Computed values

According to r2SCAN, HfNbTi2O8 [Pmmm] (at 16 GPa) has a longest distance from Hf to its first shell of neighbours of 2.023 Å and a change in volume of -5.763 %.
At the PBE level, ZrHfGe₂O₈ [Pmmm] (ε_biax = +2% in the (001) plane) shows a longest distance from Hf to its first shell of neighbours of 2.113 Å and a strain normal to the (001) plane of -0.681 %.
At the PBEsol level, Hf₇Sr [Pmm2] (ε_biax = +0.75% in the (001) plane) shows a longest distance from Hf to its first shell of neighbours of 3.353 Å and a strain normal to the (001) plane of -0.543 %.
According to PBE, TiHfGe₂Si₂ [F222] has a longest distance from Hf to its first shell of neighbours of 2.908 Å.
At the PBE level, TiHfSr₂O₆ [Amm2] (ε_biax = -2% in the (001) plane) shows a longest distance from Hf to its first shell of neighbours of 2.073 Å and a strain normal to the (001) plane of 1.553 %.
According to r2SCAN, Ti2HfMoC4 [C2/m] (-1.2% uniaxial strain along [010]) has a longest distance from Hf to its first shell of neighbours of 2.250 Å and a mean transverse strain of 0.265 %.
At the PBE level, ordered Hf₀.₅Ti₀.₅Ge [Cmmm] (+1.5% strain applied along the [010] axis) shows a longest distance from Hf to its first shell of neighbours of 3.159 Å and a mean transverse strain of -0.320 %.
At the PBEsol level, WHfO₅ [Pmn2₁] shows a longest distance from Hf to its first shell of neighbours of 2.111 Å.